{"compound": "gas-phase reaction MoO2Cl2 + H2O → MoO2Cl(OH) + HCl", "method": "transition-state theory on ωB97M-V//PBE0-D3(BJ)", "remark": "not checked against measurements; the barrier from the reactants' complex may be much higher", "lg(k′/s⁻¹) at 200 °C and 100 Pa coreactant partial pressure, pseudo-first-order": -2.8, "lg(k′/s⁻¹) at 300 °C and 100 Pa coreactant partial pressure, pseudo-first-order": -1.8, "lg(k′/s⁻¹) at 400 °C and 100 Pa coreactant partial pressure, pseudo-first-order": -1.1}
{"compound": "wurtzite ZnO", "system": "H(i)–N(O), charge +1, spin 1/2, about Cs symmetry, nucleus: O with 4 Zn at 1.91 to 2.00 Å, 3.23 Å from the atom with the most spin, mean of 2 alike", "method": "HSE06", "isotropic hyperfine parameter a for ¹⁷O [MHz]": -2.65, "¹⁷O dipolar hyperfine coupling T (A∥ = a_iso + 2T) [MHz]": -4.19, "electric quadrupole interaction constant eQV_zz/h of O-17 [MHz]": -0.91, "η_EFG": 0.48, "N↑ − N↓ in the atom's Voronoi cell [electrons]": 0.022, "l = 1 component of the spin population in the atom's PAW sphere [electrons]": 0.020}